Calculated properties

When a neutral P interstitial in In2AlP3 (space group Pm) (24-atom cell) is calculated with DFT (r2SCAN), the maximum atomic displacement in the host lattice is 0.861 Å.

We ran DFT (r2SCAN) on neutral C in an interstitial position in trigonal sodium barium ruthenium oxide NaBa3Ru2O9 (space group #164) (supercell size: 30 atoms) and found that its maximum atomic displacement in the host lattice is 0.669 Å.

When a neutral vacant Te site (site 3 of 3) in rhombohedral beryllium mercury telluride BeHg6Te7 (space group #146) (supercell size: 28 atoms) is calculated with DFT (r2SCAN), the maximum atomic displacement in the host lattice is 2.811 Å.

When a neutral Mg interstitial in orthorhombic calcium magnesium oxide Ca3MgO4 (space group #47) (supercell size: 32 atoms) is calculated with DFT (r2SCAN), the maximum atomic displacement in the host lattice is 1.054 Å.

When a neutral O interstitial in cubic Ca6GeO8 (space group #225) (supercell size: 30 atoms) is calculated with DFT (r2SCAN), the maximum atomic displacement in the host lattice is 0.220 Å.

When a neutral Ba-on-Ti antisite defect in orthorhombic barium titanium tin oxide Ba3Ti2SnO9 (space group #35) (supercell size: 30 atoms) is calculated with hybrid DFT (HSE06), the maximum atomic displacement in the host lattice is 1.412 Å.

We ran DFT (r2SCAN) on a neutral La interstitial in LaPd3In2 (space group P63/mmc) (36-atom cell) and found that its maximum atomic displacement in the host lattice is 0.562 Å.

We ran DFT (r2SCAN) on a neutral vacant O site (site 1 of 3) in monoclinic strontium iridium oxide Sr3IrO6 (space group #14) (supercell size: 40 atoms) (remark: not the ground state) and found that its maximum atomic displacement in the host lattice is 0.921 Å.

We ran DFT (r2SCAN) on a neutral Ge-on-Al antisite defect in monoclinic hafnium aluminum germanide Hf4AlGe7 (space group #5) (supercell size: 48 atoms) and found that its maximum atomic displacement in the host lattice is 0.077 Å.

We ran DFT (PBEsol) on neutral F in an interstitial position in monoclinic Ga7P3As2Sb2 (space group #8) (supercell size: 42 atoms) and found that its maximum atomic displacement in the host lattice is 0.187 Å.

When a neutral Al-on-Cr antisite defect in orthorhombic CrAl intermetallic (space group #74) (supercell size: 36 atoms) is calculated with DFT (r2SCAN) (remark: doubtful), the maximum atomic displacement in the host lattice is 0.149 Å.

We ran DFT (r2SCAN) on a neutral Cs interstitial in orthorhombic cesium gallium hydride CsGaH4 (space group #62) (supercell size: 48 atoms) and found that its maximum atomic displacement in the host lattice is 1.581 Å.

We ran DFT (r2SCAN) on a neutral Ga interstitial in La8Ga2Si (space group P-1) (33-atom cell) and found that its maximum atomic displacement in the host lattice is 1.240 Å.

We ran DFT (r2SCAN) on a neutral Au-on-Sn antisite defect (next to 2 Sn) in triclinic Sr3AuSn3 intermetallic (space group #2) (supercell size: 28 atoms) and found that its maximum atomic displacement in the host lattice is 0.113 Å.

When a neutral Cl interstitial in monoclinic Au2Cs4HCl (space group #10) (supercell size: 32 atoms) is calculated with DFT (r2SCAN), the maximum atomic displacement in the host lattice is 5.044 Å.

When a neutral H interstitial in HfIrCu4 (space group F-43m) (24-atom cell) is calculated with DFT (r2SCAN), the maximum atomic displacement in the host lattice is 0.121 Å.

We ran r2SCAN+D3(BJ) on a neutral Te interstitial in ZrTaSe2Te2 (space group P-3m1) (24-atom cell) and found that its maximum atomic displacement in the host lattice is 0.524 Å.

When a neutral Hf interstitial in monoclinic hafnium tungsten titanium oxide HfWTi2O8 (space group #5) (supercell size: 36 atoms) is calculated with DFT (r2SCAN), the maximum atomic displacement in the host lattice is 0.580 Å.

When neutral B in an interstitial position in triclinic Mg5Pd4In4 intermetallic (space group #2) (supercell size: 26 atoms) is calculated with DFT (r2SCAN), the maximum atomic displacement in the host lattice is 0.399 Å.

We ran DFT (r2SCAN) on a neutral Cu interstitial in Na3Ca2TaO6 (space group Fddd) (24-atom cell) and found that its maximum atomic displacement in the host lattice is 0.824 Å.

We ran DFT (r2SCAN) on neutral O in an interstitial position in trigonal francium copper sulfide FrCu3S2 (space group #164) (supercell size: 36 atoms) and found that its maximum atomic displacement in the host lattice is 0.341 Å.

We ran hybrid DFT (HSE06) on a neutral H interstitial in β-KSiH3 (space group Pnma) (40-atom cell) and found that its maximum atomic displacement in the host lattice is 0.271 Å.

We ran DFT (r2SCAN) on a neutral vacant O site (site 2 of 3) in monoclinic Lu2Ge2O7 (space group #12) (supercell size: 33 atoms) and found that its maximum atomic displacement in the host lattice is 0.256 Å.

We ran DFT (r2SCAN) on neutral N in an interstitial position in monoclinic ruthenium platinum oxide RuPtO4 (space group #14) (supercell size: 24 atoms) and found that its maximum atomic displacement in the host lattice is 0.978 Å.